1. gas-phase reaction SePh2 → SePh + Ph: r2SCAN-D4//PBE0-D3(BJ) (remark: not checked against measurements) BDE at 298 K 283.2 kJ mol⁻¹
2. gas-phase reaction SeMe(NMe2) → SeMe + NMe2: r2SCAN-D4//PBE0-D3(BJ) (remark: not checked against measurements) BDE at 298 K 179.8 kJ mol⁻¹
3. the gas-phase reaction Al(SMe)3 → Al(SMe)2 + SMe: ωB97M(2)//PBE0-D3(BJ) (remark: not checked against measurements) BDE at 298 K 370.4 kJ mol⁻¹
4. gas-phase reaction Zr(SMe)4 → Zr(SMe)3 + SMe: ωB97M(2)//PBE0-D3(BJ) (remark: not checked against measurements) BDE at 298 K 359.3 kJ mol⁻¹
5. gas-phase reaction Ge(CF3)Cl3 → Ge(CF3)Cl2 + Cl: ωB97M(2)//PBE0-D3(BJ) BDE at 298 K 385.8 kJ mol⁻¹
6. the gas-phase reaction Mo(C2Me2)(CO)5 → Mo(CO)5 + butyne, C2Me2: 2-butyne, butyne: 2-butyne: ωB97M-V//PBE0-D3(BJ) (remark: this method missed its lab check) BDE at 298 K 107.5 kJ mol⁻¹, Gibbs free energy of reaction at 298 K and 1 bar 59 kJ mol⁻¹, Gibbs free energy of reaction at 500 K and 1 bar 25 kJ mol⁻¹, Gibbs free energy of reaction at 700 K and 1 bar -8 kJ mol⁻¹
7. gas-phase reaction GeCl3(OiPr) → GeCl3 + OiPr: ωB97M(2)//PBE0-D3(BJ) (remark: not checked against measurements) BDE at 298 K 377.0 kJ mol⁻¹
8. gas-phase reaction InMe3(NMe3) → InMe3 + NMe3: PBE0-D3(BJ) (remark: this method missed its lab check) BDE at 298 K 75.2 kJ mol⁻¹, reaction entropy ΔS_r (298 K, 1 bar) 166 J/(mol K)
9. the gas-phase reaction AsEt3 → AsEt2 + Et: CCSD(T)//PBE0-D3(BJ) BDE at 298 K 263.3 kJ mol⁻¹
10. gas-phase reaction Ge(OMe)4 → Ge(OMe)3 + OMe: CCSD(T)//PBE0-D3(BJ) (remark: not checked against measurements) BDE at 298 K 394.4 kJ mol⁻¹
11. the gas-phase reaction LaCp2(OSiMe3) → LaCp2 + OSiMe3: ωB97M-V//PBE0-D3(BJ) (remark: not checked against measurements) BDE at 298 K 551.5 kJ mol⁻¹, Gibbs free energy of reaction at 298 K and 1 bar 508 kJ mol⁻¹, Gibbs free energy of reaction at 500 K and 1 bar 474 kJ mol⁻¹, Gibbs free energy of reaction at 700 K and 1 bar 440 kJ mol⁻¹
12. gas-phase reaction Ga(SiCl3)Cl2 → GaCl2 + SiCl3: r2SCAN-D4//PBE0-D3(BJ) (remark: not checked against measurements) BDE at 298 K 254.4 kJ mol⁻¹